Calculated properties

Q: What does HSE12s give for GaAl3N3As in P3m1?
A: The density of states within about 0.2 eV of the Fermi level is 0.058 states/eV per atom.